Simulation summary

HfZr7C4As (R3m) by LDA -> enthalpy of formation -0.77 eV/atom
RhAgCuAl5 (P3m1) by MACE-MPA-0 (machine-learned potential) -> enthalpy of formation -0.31 eV/atom
Hf2V2SiGe (Cmmm) by MACE-MPA-0 (machine-learned potential) -> enthalpy of formation -0.65 eV/atom
Ta3Nb4Co6 (R-3m) by optB86b-vdW (remark: doubtful: it includes the strain energy of another functional's geometry) -> enthalpy of formation -0.26 eV/atom